{"compound": "3C-SiC", "system": "Rh incorporated on the C sublattice (Rh_C)", "method": "r2SCAN with HSE06 band edges", "most positive stable charge state [e]": 1, "lowest stable charge state q [e]": 0.00}
{"compound": "surface reaction CH₂CCHCCH_ads → CHCCHCCH_ads + H_ads on single-crystal Mo(321)", "method": "rev-vdW-DF2", "remark": "not checked against measurements", "reaction energy relative to isolated adsorbed species, without coadsorbate interactions [eV]": -0.47}
{"compound": "product complex of the gas-phase protolysis Cu(iPr-amd) + HCOOH → Cu(HCOO) + HiPr-amd", "system": "singlet; HiPr-amd: N,N'-diisopropylacetamidine, iPr-amd: N,N'-diisopropylacetamidinate", "method": "ωB97M-V//ωB97X-D3(BJ)", "remark": "not checked against measurements", "ΔH(298 K) relative to separated reactants [kJ mol⁻¹]": -235.5}
{"compound": "m-HfO₂ (013) twin boundary", "method": "HSE06", "remark": "not checked against measurements; a lower structure may exist; may depend on the cell's size", "grain boundary energy [J m-2]": 1.306}
{"compound": "gas-phase reaction Ru(acac)3 + H2 → RuH(acac)2 + Hacac", "system": "acac: acetylacetonato", "method": "r2SCAN-D4//PBE0-D3(BJ)", "remark": "not checked against measurements", "ΔH_rxn at 298 K [kJ mol⁻¹]": 109.4}
{"compound": "diffusion of the Al vacancy along the coincidence interface of Al3Sc(111) with Ti(0001)", "system": "heterointerface cell of 1:4 surface cells at 0°, Ti lattice strained to fit by -1.6% and -1.6%", "method": "r2SCAN", "remark": "this method missed its lab check; an idealized interface", "migration energy barrier in the [101̄] direction [eV]": 1.14, "migration energy barrier in the [1̄21̄] direction [eV]": 1.14, "excess migration barrier over bulk for the easiest direction [eV]": 0.08, "migration barrier in the easiest direction minus the bulk's, plus the segregation energy [eV]": 0.35}
{"compound": "wurtzite GaN", "space_group": "P63mc", "system": "vacancy of N, charge 0, spin 1/2, about Cs symmetry, nucleus: Ga with 4 N at 1.94 to 1.95 Å, 5.57 Å from the atom with the most spin, mean of 4 alike", "method": "HSE06", "remark": "the isotropic part lacks core polarization", "isotropic hyperfine parameter a(⁶⁹Ga) [MHz]": 49.1, "⁶⁹Ga anisotropic hyperfine parameter b (A∥ = a + 2b) [MHz]": 1.99}
{"compound": "neutral Sb atom interacting with a neutral Ta atom in vacuum", "system": "for the lowest-energy unrestricted determinant found", "method": "scalar-relativistic r2SCAN", "remark": "spin-contaminated, so the true ground state's may differ", "excess of α over β electrons at an interatomic distance of 0.5 Å": 0.00, "excess of α over β electrons at an interatomic distance of 1.4 Å": 2, "excess of α over β electrons at an interatomic distance of 1.5 Å": 2, "excess of α over β electrons at an interatomic distance of 1.6 Å": 2}
{"compound": "the gas-phase ion-pair formation e⁻ + CF2BrCF2Br → CF2BrCF2⁺ + Br⁻ + e⁻", "system": "parent molecule: 1,2-dibromotetrafluoroethane", "method": "B2GP-PLYP-D3(BJ)//ωB97X-D3(BJ)", "remark": "not checked against measurements", "Eth (thermochemical, 0 K) [eV]": 8.32}
{"compound": "RbBi2", "space_group": "Fd-3m", "system": "r2SCAN structure", "method": "PBEsol", "remark": "without dispersion, so weakly bound layers or chains may lie too far apart", "ρ₀λ product (constant mean free path approximation) [×10⁻¹⁶ Ω m²]": 15.1}
{"compound": "amorphous In-Ga-O with In:Ga = 1:1", "system": "O atom (bonded to 3 Ga at 1.87 to 2.18 Å), pristine structure from quench run 2", "method": "HSE06 on r2SCAN geometries", "remark": "such values missed their lab check; a learned potential made the glass", "¹⁷O quadrupole coupling constant (C_Q) [MHz]": 6.81}
{"compound": "Cl-covered Si(111)", "system": "reaction SiH4(g) + Cl* → H* + SiH3Cl(g) (exchange with a surface group; the two bonds swap partners) at a surface Si atom, surface supercell of 1.15 nm²", "method": "RPBE//r2SCAN+rVV10", "remark": "not checked against measurements", "activation barrier relative to the adsorbed state [eV]": 2.56, "apparent activation energy (TS relative to the separated reactants) [eV]": 2.62, "energy barrier of the reverse surface reaction, from adsorbed products [eV]": 2.82, "max(Ej − Ei) over all states i and later states j of the reaction path, including the desorbed state [eV]": 2.62}